Calculated properties

r²SCAN+rVV10 predicts that vacancy-compensated Lu-doped Pca2₁ HfO2, Lu on 6.25% of cation sites and vacancies on 1.56% of O sites (cell and ions relaxed to zero stress, single Hf30Lu2O63 SQS cell) has a Lu effective coordination number of 6.3, a d_mean(Lu), bond length of 2.214 Å, a Hf effective coordination number of 6.7, a d_mean(Hf), bond length of 2.129 Å, an O effective coordination number of 3.4 and a d_mean(O), bond length of 2.132 Å. r²SCAN+rVV10 predicts that vacancy-compensated Lu-doped Pca2₁ ZrO2, Lu on 6.25% of cation sites and vacancies on 1.56% of O sites ((001) film, equibiaxial strain -2%, one SQS realization, cell contents Zr30Lu2O63) has a Lu effective coordination number of 6.4, a d_mean(Lu), bond length of 2.201 Å, a Zr effective coordination number of 6.7, a d_mean(Zr), bond length of 2.128 Å, an O effective coordination number of 3.4 and a d_mean(O), bond length of 2.130 Å. r²SCAN+rVV10 gives ZrO2 (polar orthorhombic, No. 29) doped with Lu and Ta on 6.25% and 6.25% of the cation sites respectively (cell and ions relaxed to zero stress, single Zr28Lu2Ta2O64 SQS cell) a Lu effective coordination number of 6.8, a d_mean(Lu), bond length of 2.229 Å, a Zr effective coordination number of 6.7, a d_mean(Zr), bond length of 2.146 Å, a Ta effective coordination number of 6.6 and a d_mean(Ta), bond length of 2.045 Å. r²SCAN+rVV10 predicts that monoclinic P21/c Hf0.5Zr0.5O2 with 12.5% cation-site Lu doping and 3.12% of O sites vacant for charge compensation (cell and ions relaxed to zero stress, single Hf14Zr14Lu4O62 SQS cell) has a Lu effective coordination number of 6.5, a d_mean(Lu), bond length of 2.221 Å, a Hf effective coordination number of 6.5, a d_mean(Hf), bond length of 2.117 Å, a Zr effective coordination number of 6.5 and a d_mean(Zr), bond length of 2.136 Å. r²SCAN+rVV10 predicts that Lu/Nb-codoped ZrO2 in the antipolar Pbca phase, 6.25 cation% Lu and 6.25 cation% Nb (cell and ions relaxed to zero stress, single Zr28Lu2Nb2O64 SQS cell) has a Lu effective coordination number of 6.9, a d_mean(Lu), bond length of 2.233 Å, a Zr effective coordination number of 6.8, a d_mean(Zr), bond length of 2.148 Å, a Nb effective coordination number of 6.7 and a d_mean(Nb), bond length of 2.053 Å.